Simulation summary

Mg<sub>2</sub>MnIBr<sub>5</sub> in Cm, monoclinic was studied in r²SCAN+rVV10, where its ρ equals 4.144 g/cm^3, its mean nearest-neighbour (NN) spacing equals 2.684 Å, its lattice parameter a equals 6.718 Å, its unit-cell edge length b equals 11.67 Å, its c-axis length equals 6.442 Å and its conventional-cell β equals 90.09 °.
Mg<sub>2</sub>Y<sub>3</sub>Au<sub>3</sub>In in Amm2, orthorhombic was studied in DFT-PBEsol, where its compression modulus equals 84 GPa.
A Mg substitutional on Au in AuCu<sub>2</sub>SbS<sub>4</sub> in I-42m, tetragonal (1 in every 4 substituted) was studied in AM05 (remark: doubtful: it includes the strain energy of another functional's geometry), where its ΔE<sub>sub</sub> equals -2.77 eV.
A neutral Sc antisite on the Y site (site 3 of 4) in YScN<sub>2</sub> in Pmm2, orthorhombic (vs. pure elements, 32 atoms/cell) was studied in r²SCAN+D3(BJ)-ATM, where its formation energy E<sub>f</sub> equals -0.36 eV.
A (1 0 0) slab of MgScHf in P4/nmm, tetragonal (9.5 Å thick layer) was studied in DFT-r2SCAN, where its electronic DOS in a window of about ±0.2 eV centered on the Fermi energy equals 1.073 states/eV per atom.
Within PET-OMAD-S (machine-learned potential), the (100) surface of V5Al3 in I-4m2 (5.5 Å film) is found to have an E<sub>surf</sub> of 2.22 J m⁻².
Be<sub>4</sub>Si<sub>3</sub>GeP<sub>2</sub>Sb<sub>2</sub>As<sub>4</sub> in P1, triclinic was studied in MACE-MPA-0 (machine-learned potential), where its maximum zone-centre phonon frequency ω<sub>max</sub> of the modelled cell equals 561.2 cm⁻¹ and its formation energy referenced to the P1 phases of Be<sub>2</sub>Ge<sub>2</sub>PSbAs<sub>2</sub> and Be<sub>2</sub>Si<sub>2</sub>PSbAs<sub>2</sub> equals -3.774 meV/atom.
LaAl2Sn2 in Fmmm was studied in mBEEF, where its electronic DOS in a window of about ±0.4 eV centered on the Fermi energy equals 0.651 states/eV per atom.
Within DFT-HSE06, a neutral Al-on-Ga antisite (6-fold site) in InGa2Al2N5 in I4mm (50-atom cell, from the pure elements) (remark: doubtful: it includes the strain energy of another functional's geometry) is found to have a formation energy E<sub>f</sub> of -2.50 eV.
Within DFT-HSE06, Ba<sub>6</sub>Au<sub>3</sub>AsP<sub>2</sub> in Immm, orthorhombic (remark: doubtful: it includes the strain energy of another functional's geometry) is found to have a formation energy referenced to the Fm-3m phases of Ba<sub>2</sub>AuP and Ba<sub>2</sub>AuAs of -0.101 meV/atom.
Within MACE-MPA-0 (machine-learned potential), Sn substituting for Ge (site 2 of 3) in CaGeO3 wollastonite in P-1 (1 in 6) is found to have a ΔE<sub>sub</sub> of 1.42 eV.
Y<sub>5</sub>PtTe<sub>4</sub> in I4/mmm, tetragonal was studied in DFT-PBEsol, where its formation enthalpy equals -1.32 eV per atom.